DFT results

Co2GeZn2 [P-3m1] / SevenNet-0 (machine-learned potential) / bulk modulus 110 GPa
AlLiO2 [R-3m] / DD-RSH-CAM / computed band-gap energy 7.64 eV
CdF6KY [P312] / r²SCAN+D3(BJ)-ATM+SOC / computed band-gap energy 5.85 eV
F4K2Pt [P4/mmm] / GGA-PBEsol / Hill shear modulus 12.23 GPa / Young's modulus (Voigt–Reuss–Hill average) 31.17 GPa / single-crystal elastic constant C11 43.67 GPa / single-crystal elastic constant C12 13.66 GPa / single-crystal elastic constant C13 13.31 GPa
HfNi6Ti [Cmmm] / GGA-PBEsol / atomic volume 11.9 Å3/atom
HfSi4W2Zr [Pm] / MACE-MPA-0 (machine-learned potential) / atomic volume 15.8 Å3/atom
AlH5K2 [P4/mmm] / HSE / Θ_D (elastic) 421.8 K
Pb4Se3Te [Imm2] / LDA (remark: doubtful: it includes the strain energy of another functional's geometry) / formation enthalpy -0.34 eV per atom
Sn5Ge4Pb3 [Cm] / LDA / atomic volume 30.0 Å3/atom
As2Na2Th [P-3m1], +2.4% biaxial strain in the (11-20) plane, other dimensions held / LC-ωPBE / minimum optical phonon frequency ω_min at the Γ point (imaginary modes negative) 94.30 cm⁻¹
OP2Zr2 [C2/m], -3% biaxial strain in the (100) plane, other dimensions held / HISS+SOC / DOS near E_F (about ±0.2 eV) 0.089 states/eV per atom / total energy per atom referenced to zero strain 31.03 meV atom⁻¹ / avg. in-plane stress (+ = tension) -9.360 GPa
BaMg5P4 [P-3m1] / HSE / computed band-gap energy 1.49 eV